Simulation summary

| formula | symmetry | measured | method | bulk elastic modulus [GPa] |
|---|---|---|---|---|
| orthorhombic CuZrB | Pmmm, No. 47 | - | r²SCAN | 159 |
| EuTiNb2N4 | P-3m1 | - | r²SCAN | 257 |
| Hf3Os2Pt7 | P4/mmm | - | r²SCAN | 262 |
| trigonal W2C (tungsten semicarbide) | P-31m, No. 162 | - | r²SCAN | 354 |
| tetragonal CrScO4 | I4_1/amd, No. 141 | - | r²SCAN | 162 |
| hexagonal Be2AcYbSi2 | P6_3/mmc, No. 194 | - | r²SCAN | 74 |
| tetragonal NbTi5Sb2 | P-4m2, No. 115 | - | GGA-PBE | 127 |
| monoclinic Ag5LaBa2S6 | C2/m, No. 12 | - | r2SCAN+rVV10 | 59 |
| cubic perovskite MoBaO3 | Pm-3m, No. 221 | - | r²SCAN | 184 |
| rhombohedral Ta2LuCsO7 | R3, No. 146 | - | r²SCAN | 24 |
| monoclinic Al3ErO6 | C2/c, No. 15 | - | GGA-PBE | 150 |
| cubic GaNb7 | Im-3m, No. 229 | - | GGA-PBE | 167 |
| trigonal PbO2 (lead(IV) oxide) | P-3m1, No. 164 | PbO2 (III): bulk modulus = 223 GPa | r2SCAN+rVV10 | 63 |
| cubic Ir4Cu3CeO12 | Im-3, No. 204 | - | r2SCAN+U | 242 |
| orthorhombic Rh2B | Pnnm, No. 58 | - | r²SCAN | 254 |
| hexagonal Ga2La | P6/mmm, No. 191 | - | r²SCAN | 73 |